DFT results

## lanthanum iridium germanide LaIr2Ge2 (space group P4/nmm), r²SCAN geometry
PBEsol + Boltzmann transport with a constant mean free path results
remark: not checked against measurements
Δρ⊥/ρ0 (orbital, averaged over three axes, Bλ = 100 T·nm): 0.77 %
Δρ⊥/ρ0 (orbital, averaged over three axes, Bλ = 1000 T·nm): 35 %
orbital Δρ/ρ (B ∥ I, three-axis average, Bℓ = 100 T nm): 0.28 %
orbital Δρ/ρ (B ∥ I, three-axis average, Bℓ = 1000 T nm): 5.9 %

## NiAs-type SnCu, r²SCAN geometry
HSE06 + Boltzmann transport with a constant mean free path results
remark: not checked against measurements
Δρ⊥/ρ0 (orbital, averaged over three axes, Bλ = 100 T·nm): 1.1 %
Δρ⊥/ρ0 (orbital, averaged over three axes, Bλ = 1000 T·nm): 31 %
orbital Δρ/ρ (B ∥ I, three-axis average, Bℓ = 100 T nm): 0.56 %
orbital Δρ/ρ (B ∥ I, three-axis average, Bℓ = 1000 T nm): 15 %

## YZn12 intermetallic (space group I4/mmm), r²SCAN geometry
r2SCAN + Boltzmann transport with a constant mean free path results
remark: not checked against measurements
Δρ⊥/ρ0 (orbital, averaged over three axes, Bλ = 100 T·nm): 2.9 %
Δρ⊥/ρ0 (orbital, averaged over three axes, Bλ = 1000 T·nm): 73 %
orbital Δρ/ρ (B ∥ I, three-axis average, Bℓ = 100 T nm): 1.9 %
orbital Δρ/ρ (B ∥ I, three-axis average, Bℓ = 1000 T nm): 31 %

## niobium nickel arsenide NbNiAs (space group Pnma), after r2SCAN structural relaxation, unit cell with b < a < c
PBEsol + Boltzmann transport with a constant mean free path results
remark: not checked against measurements
Δρ⊥/ρ0 (orbital, averaged over three axes, Bλ = 100 T·nm): 7.6 %
Δρ⊥/ρ0 (orbital, averaged over three axes, Bλ = 1000 T·nm): 210 %
orbital Δρ/ρ (B ∥ I, three-axis average, Bℓ = 100 T nm): 4.0 %
orbital Δρ/ρ (B ∥ I, three-axis average, Bℓ = 1000 T nm): 45 %

## Ti8C5 (space group R-3m), r2SCAN structure
HSE06 + Boltzmann transport with a constant mean free path results
remark: not checked against measurements
Δρ⊥/ρ0 (orbital, averaged over three axes, Bλ = 100 T·nm): 5.2 %
Δρ⊥/ρ0 (orbital, averaged over three axes, Bλ = 1000 T·nm): 110 %
orbital Δρ/ρ (B ∥ I, three-axis average, Bℓ = 100 T nm): 2.6 %
orbital Δρ/ρ (B ∥ I, three-axis average, Bℓ = 1000 T nm): 46 %

## silver telluride AgTe3 (space group Im-3m), r²SCAN geometry
PBEsol + Boltzmann transport with a constant mean free path results
remark: not checked against measurements; without dispersion, so weakly bound layers or chains may lie too far apart; the lattice has imaginary phonons at 295 K in one or more functionals
Δρ⊥/ρ0 (orbital, averaged over three axes, Bλ = 100 T·nm): 4.5 %
Δρ⊥/ρ0 (orbital, averaged over three axes, Bλ = 1000 T·nm): 66 %
orbital Δρ/ρ (B ∥ I, three-axis average, Bℓ = 100 T nm): 1.5 %
orbital Δρ/ρ (B ∥ I, three-axis average, Bℓ = 1000 T nm): 13 %

## YPd2O4 (space group I41/a), r2SCAN structure
r2SCAN + Boltzmann transport with a constant mean free path results
remark: not checked against measurements
Δρ⊥/ρ0 (orbital, averaged over three axes, Bλ = 100 T·nm): 1.1 %
Δρ⊥/ρ0 (orbital, averaged over three axes, Bλ = 1000 T·nm): 30 %
orbital Δρ/ρ (B ∥ I, three-axis average, Bℓ = 100 T nm): 0.67 %
orbital Δρ/ρ (B ∥ I, three-axis average, Bℓ = 1000 T nm): 15 %

## InZr2C MAX phase (space group P63/mmc), r²SCAN geometry
r2SCAN + SOC + Boltzmann transport with a constant mean free path results
remark: not checked against measurements
Δρ⊥/ρ0 (orbital, averaged over three axes, Bλ = 100 T·nm): 2.5 %
Δρ⊥/ρ0 (orbital, averaged over three axes, Bλ = 1000 T·nm): 86 %
orbital Δρ/ρ (B ∥ I, three-axis average, Bℓ = 100 T nm): 0.27 %
orbital Δρ/ρ (B ∥ I, three-axis average, Bℓ = 1000 T nm): 4.9 %

## calcium palladium silicide Ca4Pd4Si3 (space group C2/c), r2SCAN-optimized geometry with lattice parameters b < c < a
HSE06 + Boltzmann transport with a constant mean free path results
remark: not checked against measurements
Δρ⊥/ρ0 (orbital, averaged over three axes, Bλ = 100 T·nm): 5.1 %
Δρ⊥/ρ0 (orbital, averaged over three axes, Bλ = 1000 T·nm): 120 %
orbital Δρ/ρ (B ∥ I, three-axis average, Bℓ = 100 T nm): 2.9 %
orbital Δρ/ρ (B ∥ I, three-axis average, Bℓ = 1000 T nm): 48 %

## AuLa2P2O (space group C2/m), r2SCAN-optimized geometry with lattice parameters b < c < a
PBEsol + Boltzmann transport with a constant mean free path results
remark: not checked against measurements; its Fermi surface is small, so slight doping could change this greatly; it has a gap, or nearly one, in some functional, so may be no metal
Δρ⊥/ρ0 (orbital, averaged over three axes, Bλ = 100 T·nm): 4.2 %
Δρ⊥/ρ0 (orbital, averaged over three axes, Bλ = 1000 T·nm): 150 %
orbital Δρ/ρ (B ∥ I, three-axis average, Bℓ = 100 T nm): 1.3 %
orbital Δρ/ρ (B ∥ I, three-axis average, Bℓ = 1000 T nm): 12 %

## skutterudite-type NiSb3, r²SCAN geometry
r2SCAN + SOC + Boltzmann transport with a constant mean free path results
remark: not checked against measurements
Δρ⊥/ρ0 (orbital, averaged over three axes, Bλ = 100 T·nm): 2.9 %
Δρ⊥/ρ0 (orbital, averaged over three axes, Bλ = 1000 T·nm): 44 %
orbital Δρ/ρ (B ∥ I, three-axis average, Bℓ = 100 T nm): 1.1 %
orbital Δρ/ρ (B ∥ I, three-axis average, Bℓ = 1000 T nm): 14 %

## CrB-type scandium monosilicide, at the r2SCAN equilibrium geometry, lattice constants ordered c < a < b
r2SCAN + Boltzmann transport with a constant mean free path results
remark: not checked against measurements
Δρ⊥/ρ0 (orbital, averaged over three axes, Bλ = 100 T·nm): 0.60 %
Δρ⊥/ρ0 (orbital, averaged over three axes, Bλ = 1000 T·nm): 27 %
orbital Δρ/ρ (B ∥ I, three-axis average, Bℓ = 100 T nm): 0.34 %
orbital Δρ/ρ (B ∥ I, three-axis average, Bℓ = 1000 T nm): 15 %

## Hf3Au2Al intermetallic (space group Fd-3m), r²SCAN geometry
LAK + Boltzmann transport with a constant mean free path results
remark: not checked against measurements
Δρ⊥/ρ0 (orbital, averaged over three axes, Bλ = 100 T·nm): 7.3 %
Δρ⊥/ρ0 (orbital, averaged over three axes, Bλ = 1000 T·nm): 150 %
orbital Δρ/ρ (B ∥ I, three-axis average, Bℓ = 100 T nm): 3.3 %
orbital Δρ/ρ (B ∥ I, three-axis average, Bℓ = 1000 T nm): 30 %

## B11 ZrAg (space group P4/nmm), r2SCAN structure
r2SCAN + Boltzmann transport with a constant mean free path results
remark: not checked against measurements
Δρ⊥/ρ0 (orbital, averaged over three axes, Bλ = 100 T·nm): 0.38 %
Δρ⊥/ρ0 (orbital, averaged over three axes, Bλ = 1000 T·nm): 20 %
orbital Δρ/ρ (B ∥ I, three-axis average, Bℓ = 100 T nm): 0.25 %
orbital Δρ/ρ (B ∥ I, three-axis average, Bℓ = 1000 T nm): 11 %

## TiRe (space group Pm-3m), r2SCAN structure
r2SCAN + SOC + Boltzmann transport with a constant mean free path results
remark: not checked against measurements
Δρ⊥/ρ0 (orbital, averaged over three axes, Bλ = 100 T·nm): 0.17 %
Δρ⊥/ρ0 (orbital, averaged over three axes, Bλ = 1000 T·nm): 9.1 %
orbital Δρ/ρ (B ∥ I, three-axis average, Bℓ = 100 T nm): 0.023 %
orbital Δρ/ρ (B ∥ I, three-axis average, Bℓ = 1000 T nm): 0.84 %

## ZrAu3 (space group Pmmn), r2SCAN structure, axes a < c < b
r2SCAN + Boltzmann transport with a constant mean free path results
remark: not checked against measurements
Δρ⊥/ρ0 (orbital, averaged over three axes, Bλ = 100 T·nm): 1.9 %
Δρ⊥/ρ0 (orbital, averaged over three axes, Bλ = 1000 T·nm): 42 %
orbital Δρ/ρ (B ∥ I, three-axis average, Bℓ = 100 T nm): 1.1 %
orbital Δρ/ρ (B ∥ I, three-axis average, Bℓ = 1000 T nm): 17 %